Q: What does HSE06 with PBEsol spin-orbit and vibrational shifts give for sodium-doped Cu2O with a dopant concentration of 10^15 cm⁻³, annealed at 500 °C after growth at 520 °C, an anion share of 1 and a hydrogen partial pressure of 10^0 bar (remark: hydrogen from H2 or its compound with the anion, whichever gives it the lower chemical potential)?
A: The thermal ionisation energy of the acceptor is 0.145 eV.

Task: estimate the r2SCAN with independent particles and HSE06's gap result for Sr2AlNbO6 (Fm-3m) (gap: HSE06, wavelength: 589, thickness: 500).
Answer: spread in the absorption edge across light polarizations 0.00 eV, linear absorption coefficient at a wavelength of 589 nm 0.00 per μm, electronic contribution to the relative permittivity at the independent-particle level 4.16 and V-number 30.1

Q: What does vdW-DF-cx give for CaGeCl4 (No. 5)?
A: The V/N is 27.3 Å^3/atom.

Task: estimate the VASP (PBEsol with hybrid band edges) result for aluminum-doped 4H-SiC with a doping concentration of 10^17.8 cm⁻³, annealed at 1200 °C after growth at 2200 °C, an anion share of 1 and a hydrogen pressure of 10^−1 bar (remark: hydrogen from H2 or its compound with the anion, whichever gives it the lower chemical potential).
Answer: log₁₀ of the valence-band hole concentration in cm⁻³ 15.71, decimal logarithm of the compensation charge density in cm⁻³ 15.05 and supersaturation of the dopant -1.85 eV

Task: estimate the DFT-r2SCAN result for rutile RhO2.
Answer: net magnetic moment μ 0.23 μB per atom

Task: estimate the DFT-r2SCAN result for GdCs3O3 (No. 2) (remark: the magnetic order is undecided).
Answer: net magnetic moment μ 0.00 μB per atom

Q: What does r2SCAN+rVV10 give for a (001)-oriented surface of RhLaAs (No. 129)?
A: The E_vac − E_F is 2.33 eV.

Task: estimate the embedded-cluster CASCI(3,5) on r2SCAN orbitals result for the Mo(III) impurity center in a Cs2NaInBr6 host.
Answer: ²E level 1.226 eV, ⁴A_2g → ⁴T_2g absorption peak 2.331 eV, Stokes shift energy of the ⁴T_2 level 0.513 eV and luminescence energy 1.226 eV